PBEsol run on Nb6Ru7 (space group R-3m), (10-11) surface, 4.4 Å film finished: work function Φ = 4.15 eV
TM run on Sc₃Zr (space group #187), (11-20) surface plane, slab thickness = 9.8 Å finished: work function Φ = 3.22 eV
optPBE-vdW run on La2Rh2Zn, (001) film, about 12 Å thick (on the ordered crystal's own axes), with Pt for the outermost Rh finished: work function Φ = 3.87 eV
PBEsol run on Hf₂Zr₃Rh₃ (space group #71), (100) surface plane, slab thickness = 8.5 Å finished: work function Φ = 3.93 eV
BEEF-vdW run on Ca₂Zn₃ (space group #71), (100) surface plane, slab thickness = 4.4 Å finished: work function Φ = 3.07 eV
r2SCAN run on CaRuSn (space group #129), (100) surface plane, slab thickness = 11.3 Å finished: work function Φ = 3.58 eV
r2SCAN+SOC run on Pt₄Sn (space group #87), (101) surface plane, slab thickness = 10.2 Å finished: work function Φ = 4.96 eV
r2SCAN run on germanium telluride, Br-for-Te substitution (Br_Te) (2-fold site) in a sheet, 1 in every 16 substituted (remark: doubtful) finished: work function Φ = 4.28 eV
LDA+SOC run on Co₃Ge₂ (space group #166), (10-11) surface plane, slab thickness = 4.2 Å finished: work function Φ = 4.94 eV
MS1 run on ScHfZn₂ (space group #123), (110) surface plane, slab thickness = 9.2 Å finished: work function Φ = 3.84 eV
r2SCAN run on Ti2Pd3 (space group Cmcm), (100) surface, 7.0 Å film finished: work function Φ = 4.70 eV
r2SCAN run on Au₈Sn (space group #139), (100) surface plane, slab thickness = 8.8 Å finished: work function Φ = 4.96 eV